Computed values

At the r²SCAN level, a hexagonal strontium cobalt copper phosphide Sr2CoCuP2(11-20) slab [P-6m2] (d_slab = 3.9 Å) shows an ionization potential of 3.38 eV. According to PBEsol, a ferroelectric orthorhombic zirconium dioxide(110) slab (d_slab = 3.6 Å) has an ionization potential of 5.85 eV. At the r²SCAN level, a rhombohedral Pb4S2SeTe(10-10) slab [R-3m] (d_slab = 3.7 Å) shows an ionization potential of 4.58 eV. According to r²SCAN, a m-hafnia(110) slab (d_slab = 7.2 Å) has an ionization potential of 6.29 eV. At the HSE06 level, a (001) film of CsNaZnS2 (about 8 Å thick (on the ordered crystal's own axes)) shows an ionization potential of 5.00 eV. According to rVV10, a 2D sheet of monoclinic zinc molybdate [C2/c] (N = 2 layers) has an ionization potential of 7.69 eV. At the HSE06 level, the (10-10) surface of SrThCl6 [R-3] (9.8 Å film) shows an ionization potential of 7.63 eV. According to LDA, the (11-20) surface of CdCN2 [R-3m] (12.3 Å film) has an ionization potential of 5.29 eV.